Task: estimate the DFT-r2SCAN result for W (Pm3̄n, No. 223).
Answer: mean density of states in a window of roughly ±0.4 eV centred on EF 0.383 states/eV per atom